First-principles data

Task: estimate the HISS+SOC result for orthorhombic In5As4Sb (Imm2).
Answer: calculated smallest direct gap 0.266 eV

Q: What does revTPSS give for a sheet of monoclinic Ga6Te2Se3S (Cm) (1-layer slab)?
A: The calculated smallest direct gap is 1.949 eV.

Task: estimate the HSE06 result for the (11-20) surface of CaTiSb2 (R3m) (6.0 Å film).
Answer: calculated smallest direct gap 0.791 eV

Q: What does HSEsol give for a (11-20) film of ZnHgS2 (thickness t ≈ 8 Å (ordered-cell indices), Se substitution at the outermost S sites)?
A: The calculated smallest direct gap is 2.294 eV.

Task: estimate the HSE12s result for a (0 1 0) slab of triclinic Sn2Pb5S7 (P-1) (13.0 Å slab).
Answer: calculated smallest direct gap 1.307 eV

Task: estimate the HSE06 result for monoclinic ZnCdMg2Se4 (Cm).
Answer: calculated smallest direct gap 2.586 eV

Q: What does LDA give for a sheet of monoclinic Sn4ZrS10 (C2/m) (1-layer slab)?
A: The calculated smallest direct gap is 1.194 eV.

Task: estimate the rVV10 result for a sheet of monoclinic TaOI2 (C2/m) (1-layer slab).
Answer: calculated smallest direct gap 1.044 eV

Task: estimate the r2SCAN+D4 result for a (1 1 0) slab of tetragonal Cd2OSe (I-42d) (5.9 Å slab).
Answer: calculated smallest direct gap 1.439 eV

Task: estimate the HSE12 result for a (0 0 1) slab of tetragonal UK2O4 (I4/mmm) (19.8 Å slab).
Answer: calculated smallest direct gap 4.657 eV

Task: estimate the HISS+SOC result for a (1 0 0) slab of tetragonal Al5P4Sb (I-4) (13.3 Å slab).
Answer: calculated smallest direct gap 1.894 eV

Task: estimate the BLYP result for cubic InAuZr (F-43m).
Answer: calculated smallest direct gap 0.529 eV